Simulation summary

[G0W0@ωB97X-D3(BJ)//ωB97X-D3(BJ)] gaseous Al2Cl6, name: aluminium trichloride dimer (remark: not checked against measurements): binding energy of occupied level 2 (counted from the highest, with levels of like energy grouped) = 12.5 eV, binding energy of occupied level 3 (counted from the highest, with levels of like energy grouped) = 12.8 eV, binding energy of occupied level 4 (counted from the highest, with levels of like energy grouped) = 13.3 eV, binding energy of occupied level 5 (counted from the highest, with levels of like energy grouped) = 14.0 eV, binding energy of occupied level 6 (counted from the highest, with levels of like energy grouped) = 14.8 eV, binding energy of occupied level 7 (counted from the highest, with levels of like energy grouped) = 15.5 eV
[G0W0@ωB97X-D3(BJ)//ωB97X-D3(BJ)] gaseous InHBr2, name: dibromohydridoindium (remark: not checked against measurements): binding energy of occupied level 2 (counted from the highest, with levels of like energy grouped) = 11.2 eV, binding energy of occupied level 3 (counted from the highest, with levels of like energy grouped) = 11.8 eV, binding energy of occupied level 4 (counted from the highest, with levels of like energy grouped) = 12.2 eV, binding energy of occupied level 5 (counted from the highest, with levels of like energy grouped) = 15.0 eV, binding energy of occupied level 6 (counted from the highest, with levels of like energy grouped) = 23.7 eV, binding energy of occupied level 7 (counted from the highest, with levels of like energy grouped) = 25.9 eV
[G0W0@ωB97X-D3(BJ)//ωB97X-D3(BJ)] gaseous ZnFCl, name: chlorofluorozinc (remark: not checked against measurements): binding energy of occupied level 2 (counted from the highest, with levels of like energy grouped) = 13.7 eV, binding energy of occupied level 3 (counted from the highest, with levels of like energy grouped) = 14.1 eV, binding energy of occupied level 4 (counted from the highest, with levels of like energy grouped) = 14.8 eV, binding energy of occupied level 5 (counted from the highest, with levels of like energy grouped) = 19.1 eV, binding energy of occupied level 6 (counted from the highest, with levels of like energy grouped) = 19.2 eV, binding energy of occupied level 7 (counted from the highest, with levels of like energy grouped) = 25.3 eV
[G0W0@ωB97X-D3(BJ)//ωB97X-D3(BJ)] gaseous MgH(vinyl), name: hydrido(vinyl)magnesium (remark: not checked against measurements): binding energy of occupied level 2 (counted from the highest, with levels of like energy grouped) = 9.9 eV, binding energy of occupied level 3 (counted from the highest, with levels of like energy grouped) = 10.9 eV, binding energy of occupied level 4 (counted from the highest, with levels of like energy grouped) = 13.5 eV, binding energy of occupied level 5 (counted from the highest, with levels of like energy grouped) = 15.2 eV, binding energy of occupied level 6 (counted from the highest, with levels of like energy grouped) = 18.3 eV, binding energy of occupied level 7 (counted from the highest, with levels of like energy grouped) = 23.5 eV
[G0W0@ωB97X-D3(BJ)//ωB97X-D3(BJ)] gaseous InF3(OMe2), name: (dimethyl ether)trifluoroindium (remark: not checked against measurements): binding energy of occupied level 2 (counted from the highest, with levels of like energy grouped) = 13.3 eV, binding energy of occupied level 3 (counted from the highest, with levels of like energy grouped) = 13.6 eV, binding energy of occupied level 4 (counted from the highest, with levels of like energy grouped) = 14.3 eV, binding energy of occupied level 5 (counted from the highest, with levels of like energy grouped) = 14.4 eV, binding energy of occupied level 6 (counted from the highest, with levels of like energy grouped) = 15.3 eV, binding energy of occupied level 7 (counted from the highest, with levels of like energy grouped) = 15.8 eV
[G0W0@ωB97X-D3(BJ)//ωB97X-D3(BJ)] gaseous Li(dmae), name: (2-dimethylaminoethoxo)lithium (remark: not checked against measurements): binding energy of occupied level 2 (counted from the highest, with levels of like energy grouped) = 8.1 eV, binding energy of occupied level 3 (counted from the highest, with levels of like energy grouped) = 9.9 eV, binding energy of occupied level 4 (counted from the highest, with levels of like energy grouped) = 12.1 eV, binding energy of occupied level 5 (counted from the highest, with levels of like energy grouped) = 12.4 eV, binding energy of occupied level 6 (counted from the highest, with levels of like energy grouped) = 12.7 eV, binding energy of occupied level 7 (counted from the highest, with levels of like energy grouped) = 13.8 eV